Computed values

Q: What does r2SCAN+U give for NaCo2AuO4 (space group P-6m2)?
A: The formation energy from the elements is -1.19 eV per atom.

Q: What does DFT-PBEsol give for LaSi (space group Cmcm)?
A: The resistivity ρ at 300 K is 40.3 micro-ohm cm.
As measured, LaSi (Pnma) has a resistivity of 340 μΩ cm (293 K).

Q: What does r2SCAN, of the electrons alone give for Cs3RbAgI3 (space group R-3m)?
A: The birefringence Δn is 0.021 and the refractive index n is 1.961.

Q: What does the Bethe-Salpeter equation (on r2SCAN's bands) give for Al4As2O9 (space group Pbam) (gap: G0W0)?
A: The BSE-calculated electron–hole binding energy of the lowest-lying spin-singlet exciton is 0.808 eV, the energy of the first bright exciton relative to the lowest singlet exciton is 211 meV, the energy spacing from the lowest singlet exciton (S1) to the first nondark one is 211 meV, the total oscillator strength per unit volume of the lowest-energy bright exciton is 1.72 per nm³, the polarization-maximized oscillator strength of the lowest bright excitonic transition is 5.2 per nm³ and the singlet–triplet exchange splitting of the lowest exciton is 963.3 meV.

Q: What does DFT (r2SCAN) give for BaTl7Pb (space group I4mm)?
A: The ρ is 10.06 g/cm3, the energy above the convex hull of competing phases is 85 meV per atom, the cohesive energy Ec is 2.27 eV per atom and the total density of states (TDOS) at EF is 0.61 per eV per atom.

Task: estimate the r2SCAN+rVV10 result for BaPbO2 (space group C2/c).
Answer: ρ 8.00 g/cm3 and cohesive energy Ec 4.85 eV per atom

Q: What does DFT (r2SCAN) give for BeB2C2 (space group Pbcn)?
A: The formation energy from the elements is -0.04 eV per atom.

Q: What does r2SCAN+rVV10 give for LuScH2Cl2 (space group R3m)?
A: The formation energy from the elements is -1.61 eV per atom.

Q: What does DFT-PBEsol give for AuGa5 (space group I4/mcm)?
A: The ρ is 8.40 g/cm3 and the total density of states (TDOS) at EF is 0.33 per eV per atom.

Task: estimate the DD-r2SCANH with spin-orbit coupling result for YSeBr (space group Pmmn).
Answer: calculated VBM–CBM gap 3.86 eV

Q: What does r2SCAN+rVV10 give for MgSnN2 (space group Pmc2_1)?
A: The net spin moment is 0.00 μB per atom.

Task: estimate the HSE06+D3 result for (C4H5O2N3)(NH3) (space group P1).
Answer: cell volume per atom 8.8 Å^3/atom

Task: estimate the Boltzmann equation in PET-OMat, on a structure that the potential relaxed and DFT didn't result for Li2Ce3P2O4 (space group I4/mmm) (temperature: 300).
Answer: κC/(κP + κC) at 300 K (phonon BTE, ML potential) 4 %, four-phonon scattering fraction for heat-carrying phonons at 300 K (BTE, MLIP) 6 % and mean free path above which phonons carry half of the heat at 300 K (Boltzmann transport, machine-learned potential) 12.4 nm

Q: What does hybrid DFT (HSE06) give for Pb3Pt7Se12 (space group Cm)?
A: The cell volume per atom is 25.4 Å^3/atom.

Task: estimate the the Bethe-Salpeter equation (on r2SCAN's bands) result for YBiNb2O8 (space group P2).
Answer: BSE-calculated electron–hole binding energy of the lowest-lying spin-singlet exciton 0.424 eV, energy of the first bright exciton relative to the lowest singlet exciton 0.000 meV, total oscillator strength per unit volume of the lowest-energy bright exciton 0.93 per nm³, polarization-maximized oscillator strength of the lowest bright excitonic transition 2.8 per nm³ and singlet–triplet exchange splitting of the lowest exciton 63.7 meV

Q: What does DFT (r2SCAN) give for monoclinic NbTe2 (space group C2/m)?
A: The ρ is 6.97 g/cm3, the energy above the convex hull of competing phases is 7 meV per atom, the cohesive energy Ec is 4.19 eV per atom and the total density of states (TDOS) at EF is 0.39 per eV per atom.
In experiments on it, the density is 7.6 g/cm³.

Q: What does a relaxation time of 10 fs in r2SCAN with spin-orbit coupling give for CdUO4 (space group R-3m) (temperature: 600, doping: 20)?
A: The maximum n-type power factor at 600 K (τ = 10 fs) is 21.7 μW/(cm K²) and the maximum p-type power factor at 600 K (τ = 10 fs) is 51.2 μW/(cm K²).

Task: estimate the hybrid DFT (HSE06) result for Cs2TiO2F2 (space group Cm).
Answer: calculated VBM–CBM gap 4.28 eV

Task: estimate the DFT (r2SCAN) result for Mo2AlSi2 (space group I4/mmm).
Answer: formation energy from the elements -0.24 eV per atom

Q: What does hybrid DFT (HSE06) give for Ac2MgSi3O10 (space group P-1)?
A: The calculated VBM–CBM gap is 6.20 eV.

Q: What does DFT-PBEsol give for RhPdPbSb (space group P3m1)?
A: The net spin moment is 0.00 μB per atom.

Q: What does DFT (r2SCAN) give for PdV2O6 (space group P2/m)?
A: The ion-clamped dielectric constant is 4.90, the lowest optic-mode frequency ω_opt,min is -22 cm-1, the ω_max(Γ) with LO–TO splitting is 1019 cm-1, the refractive index for light polarised along the slowest principal axis is 2.51 and the largest principal component of the Born dynamical charge on vanadium is 5.94 e.

Q: What does DD-r2SCANH with spin-orbit coupling give for K3PdF5 (space group Pnma)?
A: The offset of the lowest direct gap above the band gap computed with DD-r²SCANH is 0.09 eV.

Task: estimate the r2SCAN, of the electrons alone, at long wavelengths result for YPO4 (space group Cmcm).
Answer: refractive index n 1.701 and birefringence Δn 0.040
Experimentally, YPO4 (xenotime) has a refractive index of 1.72 (at 589 nm, mineral). Experimentally, YPO4 (xenotime, I41/amd) has a size of the birefringence of 0.096.